Crystal; Symmetry; System; Theory; Remark; Result
Ru; P63/mmc; Ca on Ru's site at the I2 stacking fault on (0001); PBEsol on r2SCAN geometries; "not checked against measurements; the reference site may not be converged"; E_seg at the site nearest the fault plane, negative for binding -0.930 eV
C1 Si1; P6_3mc; substitutional Sc on the Si site at the (6,2) double Shockley stacking fault on the (0001) plane, polytype 4H, Zhdanov numbers along the outward normal of the Si face, net charge -1; PBEsol on rescaled r2SCAN geometries (VASP); "not checked against measurements; uncertain by about 0.01 eV from the potential step across the fault"; "energy change on moving the guest from a bulk cubic site on its lower-energy side of the polar fault to the site nearest the fault plane (negative if bound) 0.380 eV; energy change on moving the guest from a bulk cubic site on its lower-energy side of the polar fault to the lowest-energy site near the fault (negative if bound) 0.229 eV"